Computed values

Ag1 In2 Sn1(1 1 0) surface [P4/mmm] (7.0 Å film) was studied in GGA-PBE, where its surface energy equals 0.38 J/m2.
Within GGA-PBEsol, chalcopyrite ZnGeAs$_{2}$(1 1 0) surface (4.1 Å film) is found to have a surface energy of 0.60 J/m2.
The neutral Ti vacancy (VTi) in Hf1 N3 Ti2 [I4/mmm] (30-atom cell, from the pure elements) was studied in GGA-PBEsol, where its formation energy equals 2.94 eV.
Within PBE+D3, the neutral S vacancy (VS) (3-fold site) in La4 Mg1 O1 S6 [P6$_{3}$mc] (24-atom cell, from the pure elements) (remark: doubtful: it includes the strain energy of another functional's geometry) is found to have a formation energy of 4.51 eV.
Ga on the Ge site (GaGe) in Ge2 Mo1 Si2 W1 [Cmmm] (1 in 12) was studied in r2SCAN meta-GGA, where its lattice constant a equals 4.618 Å, its lattice constant b equals 8.019 Å, its lattice constant c equals 4.608 Å, its mean distance from the doped site to its 10 nearest neighbours equals 2.672 Å and its change in volume per atom equals -0.035 %.
Within GGA-PBEsol, Be1 Mn4 Os3 Ti8 [Pm$\bar{3}$m] is found to have a net magnetic moment of 0.07 μB/atom.
Ru2 Si1 [Pnma] was studied in GGA-PBEsol, where its volume equals 12.9 Å³/atom.
Si substituting for C in a sheet of C (3.12% Si) was studied in RPBE (remark: doubtful), where its electron affinity equals 4.24 eV.
Within SevenNet-0 (machine-learned potential), Fe3 Mn2 [C2/m] (remark: without LO-TO splitting) is found to have a highest zone-center phonon frequency of 287 cm-1.
Within DFT-LDA, As1 Ga1 In1 N1(11$\bar{2}$0) surface [R3m] (3.7 Å film) is found to have an ionization energy of 5.62 eV.
Within DFT-LDA, As3 Ga1 In2(11$\bar{2}$0) surface [P3m1] (8.4 Å film) is found to have an electron affinity of 4.26 eV.
A sheet of AlSe [C2/m] (2 layers) was studied in DFT-LDA, where its calculated smallest direct gap equals 2.211 eV.